Relaxed structures from a DFT study of Se on N's site at the threading mixed (a+c) dislocation in AlN (P63mc)

They can include metastable forms and reference structures, such as a clean host or a free molecule. Learned potentials proposed many of the starting structures, and made any amorphous part.

The defect in the dipole's cell (Al336N335Se, charge +1), relaxed in r2SCAN:
672
Lattice="18.421 -18.8895 1.8583 18.7425 18.8895 -2.6399 0 0 9.9566" pbc="T T T"
N 22.898 11.66 -1.551
N 16.728 11.731 -1.459
Al 27.481 7.245 -1.425
N 19.842 11.695 -1.423
Al 25.937 9.862 -1.28
N 21.569 14.377 -1.278
N 15.364 14.485 -1.318
N 18.494 14.415 -1.232
Al 26.057 4.594 -1.054
Al 24.429 7.218 -1.089
Al 13.516 9.911 -1.134
Al 15.117 7.188 -0.992
Al 22.876 9.877 -1.005
Al 24.465 12.525 -1.025
N 20.395 17.098 -0.968
Al 18.262 7.208 -0.882
Al 21.365 7.205 -0.914
Al 16.667 9.907 -0.932
Al 19.793 9.893 -0.89
Al 15.169 12.633 -0.904
N 17.312 17.15 -0.945
Al 27.894 2.05 -0.764
Al 16.834 4.509 -0.796
Al 19.953 4.519 -0.769
Al 23.026 4.53 -0.846
Al 18.318 12.594 -0.782
Al 21.415 12.571 -0.821
Al 24.833 1.872 -0.674
Al 34.514 0.989 -0.627
Al 31.436 1.238 -0.64
Al 18.675 1.818 -0.578
Al 21.758 1.826 -0.602
Al 16.996 15.329 -0.568
Al 20.09 15.285 -0.566
Al 29.574 -0.445 -0.482
Al 23.563 -0.864 -0.379
Al 26.617 -0.757 -0.366
N 31.856 4.666 -0.34
Al 18.914 18.01 -0.262
Al 25.403 -3.537 -0.082
Al 9.442 0.449 -0.071
Al 33.41 3.709 -0.106
N 7.097 4.411 -0.011
Al 28.646 -3.475 0.122
Al 6.556 0.777 0.057
Al 3.502 0.867 0.067
Al 27.179 -6.285 0.202
N 30.462 -4.321 0.151
Al 13.178 -3.685 0.228
N 28.96 4.662 0.302
N 8.835 7.093 0.309
Al 5.432 3.535 0.391
N 10.377 4.265 0.483
N 27.429 7.261 0.454
N 10.404 9.9 0.469
Al 30.382 -6.225 0.585
N 8.72 -4.666 0.625
Al 8.622 3.428 0.605
N 25.894 9.888 0.604
Al 11.767 -6.373 0.699
Al 30.528 3.904 0.692
Al 7.194 6.201 0.706
N 11.967 7.108 0.661
N 7.174 -7.272 0.782
N 26.041 4.57 0.824
N 24.407 7.218 0.796
N 13.533 9.918 0.781
N 32.647 -1.58 0.939
Al 29.007 6.419 0.865
N 15.131 7.181 0.919
N 22.849 9.893 0.886
N 24.412 12.564 0.861
Al 10.256 -9.018 0.963
Al 10.274 -3.873 0.99
N 13.678 4.406 0.967
N 23.036 4.514 1.045
Al 10.363 6.115 1.049
N 18.269 7.205 1.021
N 21.361 7.203 0.981
Al 27.468 9.017 1.027
N 16.67 9.917 0.974
N 19.781 9.904 1.009
N 15.165 12.656 1.003
Al 32.313 -3.406 1.135
N 27.944 1.967 1.117
N 16.854 4.49 1.111
N 19.97 4.505 1.13
N 18.294 12.617 1.119
N 21.376 12.599 1.074
Al 8.746 -6.413 1.194
N 5.826 -4.574 1.162
N 24.864 1.836 1.224
Al 11.94 8.956 1.208
N 34.518 1.027 1.276
N 31.461 1.355 1.251
N 12.501 1.608 1.329
N 15.605 1.759 1.314
N 18.698 1.799 1.324
N 21.784 1.806 1.298
Al 25.975 6.359 1.296
N 20.029 15.321 1.332
N 16.932 15.351 1.331
N 29.557 -0.506 1.374
Al 27.606 3.759 1.376
Al 13.558 6.248 1.424
Al 24.407 8.992 1.363
Al 13.538 11.741 1.385
N 7.796 -1.969 1.496
N 20.513 -0.906 1.533
N 23.586 -0.89 1.519
N 26.631 -0.807 1.516
Al 12.16 3.434 1.542
Al 22.924 6.313 1.539
Al 15.089 9.003 1.471
Al 22.914 11.655 1.538
N 4.729 -1.835 1.605
N 11.32 -1.334 1.629
N 14.351 -0.998 1.632
N 17.433 -0.92 1.567
Al 34.276 -0.8 1.634
Al 24.604 3.648 1.636
Al 16.718 6.306 1.601
Al 19.839 6.31 1.635
Al 18.229 9.006 1.588
Al 21.335 8.991 1.553
Al 16.709 11.714 1.612
N 18.857 18.049 1.635
N 22.324 -14.39 1.713
N 19.208 -14.34 1.727
Al 7.387 -3.75 1.724
N 22.324 -3.614 1.736
Al 15.32 3.577 1.719
Al 19.838 11.683 1.656
Al 15.291 14.446 1.718
N 19.234 -3.615 1.753
N 25.423 -3.572 1.804
Al 31.316 -0.509 1.787
N 9.415 0.482 1.791
Al 18.448 3.611 1.777
Al 21.542 3.616 1.751
N 33.384 3.784 1.762
Al 18.466 14.386 1.838
Al 21.554 14.356 1.805
N 16.151 -14.272 1.878
N 20.931 -11.688 1.872
N 24.078 -11.741 1.935
N 22.547 -9.021 1.937
N 20.935 -6.318 1.877
N 24.059 -6.318 1.922
N 16.17 -3.637 1.86
N 6.563 0.818 1.946
Al 23.363 0.93 1.938
Al 26.47 1.032 1.884
Al 29.616 1.456 1.929
Al 18.852 -17.978 1.954
N 17.833 -11.647 1.966
N 19.428 -8.994 1.956
N 17.839 -6.312 1.957
Al 4.403 -3.643 1.981
N 28.593 -3.454 2.033
Al 14.126 0.83 2.009
N 3.518 0.896 1.964
Al 17.193 0.896 1.991
Al 20.275 0.909 1.975
Al 33.061 1.999 2.033
N 16.339 -8.985 2.122
N 25.69 -9.036 2.065
N 27.209 -6.286 2.098
N 13.152 -3.761 2.094
Al 17.29 17.117 2.124
Al 20.37 17.072 2.107
Al 20.734 -15.297 2.216
N 14.762 -11.615 2.23
N 14.777 -6.345 2.176
Al 19.007 -1.803 2.208
Al 22.083 -1.794 2.185
Al 25.163 -1.741 2.205
Al 28.259 -1.574 2.16
Al 11.174 0.519 2.177
Al 17.666 -15.256 2.295
Al 15.942 -1.827 2.28
Al 9.489 -1.492 2.332
Al 6.348 -1.018 2.279
Al 3.249 -0.924 2.339
N 5.454 3.572 2.298
Al 19.372 -12.582 2.449
Al 22.471 -12.621 2.427
N 13.266 -8.975 2.435
Al 17.732 -4.51 2.45
Al 20.797 -4.508 2.377
Al 23.895 -4.496 2.408
Al 12.899 -1.972 2.391
Al 20.979 -9.906 2.512
Al 19.399 -7.203 2.522
Al 22.497 -7.216 2.497
N 30.421 -6.239 2.46
Al 27.023 -4.438 2.483
N 8.639 3.436 2.497
N 30.399 3.7 2.459
Al 16.316 -12.536 2.631
N 11.722 -11.597 2.646
Al 17.897 -9.881 2.612
Al 24.098 -9.939 2.561
Al 25.631 -7.211 2.61
N 11.715 -6.344 2.577
Al 14.716 -4.555 2.647
N 7.223 6.222 2.615
Al 16.341 -7.207 2.685
Al 8.196 1.591 2.652
Al 5.116 1.741 2.659
Al 2.037 1.801 2.664
N 28.954 6.374 2.743
Al 27.242 -9.961 2.76
N 10.205 -8.994 2.844
N 10.146 -3.659 2.761
Al 31.954 4.599 2.778
Al 14.836 -9.859 2.866
Al 28.792 -7.151 2.886
N 27.423 8.989 2.91
Al 13.29 -12.485 3.014
Al 13.295 -7.21 3
Al 30.502 -4.405 2.956
N 32.208 -3.456 2.992
N 10.418 6.121 2.971
N 8.689 -6.36 3.072
Al 11.704 -4.555 3.094
Al 7.101 4.371 3.052
N 11.972 8.957 3.125
Al 11.787 -9.851 3.25
N 27.513 3.686 3.239
N 25.925 6.324 3.181
N 13.585 6.239 3.334
N 24.371 8.974 3.251
N 13.546 11.791 3.298
Al 10.263 -7.246 3.439
N 12.141 3.446 3.434
Al 29.074 4.637 3.411
N 22.886 6.288 3.432
Al 8.806 7.079 3.371
N 15.1 9.014 3.379
N 21.315 8.985 3.448
N 22.897 11.66 3.427
N 34.218 -0.778 3.526
N 24.543 3.607 3.525
N 16.713 6.297 3.506
N 19.815 6.294 3.534
N 18.225 9.01 3.49
Al 10.374 9.898 3.534
N 16.716 11.742 3.52
N 7.285 -3.664 3.589
N 15.299 3.559 3.625
N 21.498 3.583 3.649
Al 10.418 4.289 3.567
Al 27.481 7.248 3.553
N 19.839 11.696 3.555
N 15.34 14.511 3.648
Al 8.838 -4.624 3.743
N 31.288 -0.537 3.662
N 18.416 3.587 3.68
Al 11.948 7.116 3.721
Al 25.936 9.863 3.698
N 18.496 14.414 3.741
N 21.569 14.377 3.699
N 23.321 0.889 3.84
N 26.425 0.988 3.783
N 29.56 1.375 3.816
Al 13.502 9.931 3.836
N 18.863 -17.95 3.854
Al 7.221 -7.253 3.88
N 4.33 -3.597 3.872
N 14.1 0.796 3.904
N 17.159 0.862 3.89
N 20.235 0.874 3.876
N 33.042 2.05 3.911
Al 26.057 4.597 3.921
Al 24.428 7.219 3.888
Al 32.622 -1.673 4.006
N 28.228 -1.603 4.048
Al 13.654 4.447 4.028
Al 15.114 7.195 3.983
Al 16.661 9.913 4.043
Al 22.875 9.877 3.973
Al 24.464 12.525 3.953
N 20.394 17.099 4.009
N 17.309 17.157 4.03
N 20.748 -15.271 4.118
N 18.969 -1.837 4.107
N 22.052 -1.828 4.086
N 25.143 -1.783 4.105
N 11.154 0.55 4.051
Al 23.025 4.531 4.131
Al 18.26 7.211 4.095
Al 21.364 7.206 4.064
Al 19.791 9.893 4.088
Al 15.151 12.649 4.063
N 17.668 -15.227 4.189
N 15.902 -1.866 4.176
N 9.431 -1.385 4.234
N 6.287 -0.964 4.181
N 3.189 -0.878 4.239
Al 27.896 2.062 4.213
Al 16.833 4.511 4.182
Al 19.952 4.52 4.209
Al 18.315 12.595 4.194
Al 21.414 12.571 4.156
N 19.37 -12.563 4.345
N 22.484 -12.597 4.329
Al 5.839 -4.596 4.26
N 17.691 -4.538 4.343
N 20.771 -4.53 4.277
N 23.887 -4.516 4.314
N 12.88 -2.026 4.269
Al 34.502 0.982 4.341
Al 31.432 1.246 4.333
Al 24.831 1.876 4.3
N 20.974 -9.897 4.411
N 19.376 -7.211 4.418
N 22.491 -7.221 4.401
N 27.023 -4.443 4.398
Al 12.502 1.673 4.399
Al 15.587 1.79 4.389
Al 18.674 1.819 4.4
Al 21.757 1.826 4.376
Al 17.017 15.337 4.4
Al 20.094 15.285 4.41
N 16.298 -12.514 4.517
N 17.876 -9.874 4.504
N 24.111 -9.929 4.468
N 25.645 -7.21 4.522
N 14.655 -4.591 4.53
Al 29.56 -0.428 4.463
N 8.144 1.656 4.543
Al 17.385 -17.038 4.58
N 16.299 -7.22 4.574
Al 28.588 -3.422 4.579
Al 7.743 -2.044 4.595
Al 17.415 -0.895 4.645
Al 20.489 -0.886 4.611
Al 23.562 -0.864 4.601
Al 26.62 -0.754 4.571
N 1.988 1.843 4.562
N 5.072 1.789 4.558
N 31.875 4.682 4.642
N 27.27 -9.963 4.676
N 30.212 -4.386 4.745
Al 4.7 -1.867 4.683
Al 11.291 -1.214 4.725
Al 14.336 -0.955 4.708
Al 18.918 18.013 4.716
Al 19.246 -14.372 4.809
Al 22.346 -14.419 4.788
N 14.798 -9.866 4.752
N 28.809 -7.153 4.806
Al 19.217 -3.597 4.832
Al 22.297 -3.594 4.81
N 13.244 -12.508 4.891
N 13.239 -7.237 4.883
Al 16.168 -3.61 4.945
Al 25.41 -3.552 4.859
Al 9.442 0.449 4.907
Al 33.414 3.706 4.875
Al 16.212 -14.31 4.969
Al 24.072 -11.754 5.003
Al 20.945 -11.702 4.951
Al 19.437 -8.992 5.037
Al 22.538 -9.021 5.011
Al 17.843 -6.299 5.04
Al 20.923 -6.306 4.953
Al 24.033 -6.307 4.991
N 11.62 -4.635 4.962
Al 6.555 0.777 5.035
Al 3.5 0.867 5.044
N 7.098 4.412 4.968
Al 17.868 -11.661 5.052
N 11.74 -9.876 5.13
Al 25.669 -9.037 5.127
Al 16.367 -8.982 5.21
Al 27.173 -6.239 5.158
Al 13.178 -3.684 5.206
Al 14.819 -11.634 5.323
N 10.205 -7.278 5.318
Al 14.798 -6.323 5.271
N 28.961 4.678 5.271
N 8.838 7.096 5.289
Al 5.432 3.535 5.369
N 27.429 7.266 5.433
Al 13.311 -8.985 5.529
Al 30.341 -6.113 5.5
N 10.377 4.265 5.462
N 10.414 9.915 5.451
N 8.72 -4.665 5.603
Al 8.622 3.427 5.583
Al 30.533 3.929 5.646
N 11.967 7.109 5.639
N 25.894 9.89 5.582
Al 11.785 -11.62 5.744
Al 11.767 -6.372 5.677
Al 7.195 6.201 5.684
N 7.173 -7.271 5.76
N 26.037 4.58 5.8
Al 29.009 6.429 5.842
N 24.405 7.222 5.774
N 13.539 9.913 5.752
N 24.413 12.565 5.84
Al 10.256 -9.017 5.941
N 32.637 -1.556 5.935
N 13.678 4.406 5.944
N 15.132 7.179 5.896
N 22.849 9.893 5.864
Al 10.274 -3.873 5.968
N 23.031 4.519 6.023
Al 10.364 6.115 6.027
N 18.269 7.204 5.998
N 21.36 7.204 5.959
Al 27.468 9.021 6.006
N 16.673 9.915 5.951
N 19.782 9.904 5.987
N 15.189 12.667 5.977
N 5.826 -4.574 6.14
N 27.94 2 6.092
N 16.854 4.489 6.089
N 19.969 4.505 6.108
N 18.302 12.619 6.097
N 21.379 12.599 6.052
Al 8.746 -6.413 6.171
Al 32.435 -3.337 6.246
N 34.524 1.039 6.247
N 31.484 1.387 6.223
N 24.848 1.853 6.197
Al 11.945 8.957 6.185
N 29.538 -0.38 6.326
N 12.501 1.608 6.307
N 15.604 1.759 6.292
N 18.697 1.799 6.302
N 21.781 1.806 6.276
Al 25.973 6.366 6.274
Al 24.407 8.994 6.342
N 20.044 15.323 6.309
N 16.977 15.361 6.301
Al 27.606 3.784 6.351
Al 13.559 6.248 6.402
Al 15.094 8.997 6.448
Al 13.576 11.719 6.353
N 17.335 -16.999 6.475
N 7.796 -1.969 6.474
N 17.433 -0.92 6.545
N 20.512 -0.905 6.511
N 23.586 -0.89 6.5
N 26.602 -0.759 6.463
Al 12.16 3.434 6.521
Al 22.922 6.315 6.518
Al 21.335 8.991 6.531
Al 22.916 11.655 6.517
N 4.729 -1.835 6.583
N 11.32 -1.334 6.607
N 14.351 -0.998 6.61
Al 34.288 -0.777 6.61
Al 24.599 3.659 6.614
Al 16.719 6.304 6.579
Al 19.839 6.31 6.613
Al 18.232 9.004 6.566
Al 16.723 11.706 6.589
Al 19.844 11.681 6.635
N 18.869 18.053 6.613
N 22.323 -14.391 6.691
N 19.207 -14.341 6.705
Al 7.387 -3.75 6.702
N 19.233 -3.614 6.731
N 22.319 -3.611 6.714
Al 15.32 3.577 6.697
Al 21.541 3.616 6.729
N 33.387 3.787 6.746
Al 15.405 14.427 6.746
N 16.17 -3.636 6.838
N 25.433 -3.587 6.783
Al 31.294 -0.463 6.755
N 9.415 0.482 6.769
Al 26.451 1.081 6.847
Al 18.447 3.611 6.755
Al 18.494 14.386 6.823
Al 21.563 14.355 6.784
Al 18.847 -17.98 6.93
N 16.152 -14.273 6.855
N 20.931 -11.689 6.851
N 24.077 -11.744 6.912
N 17.834 -11.648 6.944
N 19.428 -8.994 6.934
N 22.547 -9.023 6.916
N 17.839 -6.311 6.935
N 20.934 -6.317 6.855
N 24.056 -6.32 6.901
N 6.564 0.818 6.924
N 3.518 0.896 6.942
Al 23.36 0.933 6.917
Al 29.648 1.563 6.923
N 25.688 -9.05 7.039
Al 4.404 -3.644 6.959
Se 28.894 -3.511 7.014
Al 14.126 0.83 6.987
Al 17.192 0.896 6.969
Al 20.273 0.909 6.953
Al 33.075 2.005 7.016
N 16.341 -8.983 7.1
N 27.184 -6.296 7.085
N 13.152 -3.761 7.073
Al 17.311 17.123 7.109
Al 20.379 17.073 7.087
Al 20.733 -15.299 7.194
N 14.767 -11.61 7.208
N 14.778 -6.344 7.154
Al 19.006 -1.802 7.187
Al 22.081 -1.792 7.165
Al 25.167 -1.737 7.178
Al 28.219 -1.293 7.191
Al 11.174 0.519 7.155
Al 17.665 -15.258 7.271
Al 15.942 -1.827 7.259
Al 9.489 -1.492 7.311
Al 6.348 -1.018 7.257
Al 3.25 -0.924 7.317
N 5.455 3.572 7.276
Al 19.372 -12.583 7.427
Al 22.471 -12.623 7.405
N 13.268 -8.973 7.413
Al 17.731 -4.509 7.428
Al 20.793 -4.508 7.356
Al 23.879 -4.497 7.379
Al 12.899 -1.971 7.369
N 30.384 3.674 7.413
Al 20.978 -9.907 7.49
Al 24.095 -9.946 7.538
Al 19.398 -7.203 7.5
Al 22.493 -7.218 7.476
N 30.484 -6.16 7.487
N 8.639 3.437 7.475
Al 16.317 -12.537 7.608
N 11.726 -11.592 7.624
Al 17.897 -9.881 7.591
Al 25.617 -7.242 7.583
N 11.716 -6.343 7.555
Al 14.716 -4.554 7.625
Al 26.875 -4.536 7.619
Al 8.196 1.591 7.631
Al 5.116 1.742 7.637
Al 2.038 1.802 7.642
N 7.223 6.223 7.593
Al 27.247 -9.957 7.737
Al 16.341 -7.206 7.663
N 10.146 -3.658 7.739
N 28.955 6.364 7.722
Al 14.838 -9.856 7.845
N 10.205 -8.992 7.821
Al 28.819 -7.129 7.85
Al 31.944 4.586 7.752
N 10.419 6.121 7.949
N 27.424 8.986 7.888
Al 13.296 -12.476 7.993
Al 13.296 -7.209 7.978
Al 7.101 4.371 8.03
N 8.69 -6.359 8.05
Al 11.704 -4.554 8.072
N 32.328 -3.434 8.087
N 11.979 8.953 8.102
Al 11.789 -9.848 8.227
N 27.512 3.682 8.22
N 25.925 6.322 8.16
N 24.371 8.974 8.23
Al 30.779 -4.46 8.3
N 13.587 6.237 8.312
Al 8.806 7.078 8.349
N 13.582 11.759 8.265
Al 10.264 -7.245 8.417
N 12.141 3.446 8.413
Al 29.075 4.628 8.398
N 22.886 6.287 8.411
N 15.109 9.004 8.358
N 21.317 8.984 8.426
N 34.249 -0.758 8.499
N 24.543 3.605 8.505
Al 10.418 4.288 8.546
N 16.716 6.293 8.484
N 19.817 6.293 8.512
N 18.229 9.006 8.468
Al 10.38 9.89 8.509
N 7.287 -3.663 8.567
N 31.29 -0.54 8.624
N 15.3 3.558 8.604
N 21.498 3.583 8.628
Al 8.84 -4.623 8.721
N 18.416 3.586 8.658
Al 11.949 7.113 8.7
N 18.865 -17.948 8.831
N 4.335 -3.596 8.85
N 23.321 0.89 8.818
N 26.425 0.982 8.753
N 29.57 1.377 8.815
Al 7.221 -7.252 8.858
N 14.1 0.796 8.883
N 17.159 0.862 8.868
N 20.236 0.874 8.854
N 33.044 2.046 8.897
Al 32.665 -1.618 9.003
N 11.155 0.55 9.029
Al 13.655 4.446 9.006
N 20.749 -15.27 9.096
N 18.97 -1.837 9.085
N 22.053 -1.829 9.065
N 25.147 -1.783 9.078
N 28.217 -1.588 9.078
N 17.668 -15.224 9.167
Al 5.842 -4.596 9.239
N 12.88 -2.027 9.248
N 15.903 -1.867 9.154
N 9.431 -1.385 9.213
N 6.289 -0.963 9.16
N 3.194 -0.877 9.217
N 19.37 -12.562 9.323
N 22.484 -12.597 9.307
N 17.692 -4.538 9.322
N 20.775 -4.531 9.255
N 23.903 -4.516 9.286
N 20.975 -9.896 9.389
N 24.111 -9.931 9.446
N 19.377 -7.211 9.396
N 22.493 -7.22 9.38
Al 12.502 1.673 9.378
Al 15.587 1.789 9.367
N 16.297 -12.513 9.495
N 17.876 -9.874 9.483
N 25.646 -7.22 9.496
N 14.655 -4.591 9.509
N 27.068 -4.456 9.501
N 8.145 1.656 9.521
N 1.991 1.844 9.54
N 5.074 1.79 9.536
Al 17.39 -17.033 9.557
N 16.298 -7.221 9.552
Al 7.744 -2.044 9.574
Al 17.415 -0.896 9.624
Al 20.49 -0.887 9.59
N 27.272 -9.961 9.654
N 14.796 -9.869 9.731
Al 4.703 -1.867 9.662
Al 11.292 -1.214 9.704
Al 14.337 -0.956 9.687
Al 19.247 -14.371 9.787
Al 22.346 -14.419 9.766
N 28.836 -7.145 9.764
Al 19.219 -3.597 9.811
Al 22.302 -3.595 9.79
Al 16.213 -14.307 9.95
N 13.239 -12.518 9.872
Al 20.945 -11.701 9.929
N 13.238 -7.239 9.862
Al 20.924 -6.306 9.933
N 11.619 -4.635 9.94
Al 16.168 -3.611 9.924
Al 24.072 -11.755 9.983
Al 17.868 -11.66 10.031
Al 19.437 -8.992 10.016
Al 22.539 -9.021 9.99
Al 17.843 -6.299 10.019
Al 24.037 -6.308 9.972
N 11.74 -9.879 10.109
Al 25.667 -9.042 10.112
Al 16.365 -8.983 10.189
Al 14.797 -6.324 10.249
Al 14.815 -11.639 10.302
N 10.205 -7.279 10.296
Al 13.31 -8.986 10.508
Al 11.783 -11.623 10.724
N 17.341 -16.994 11.454
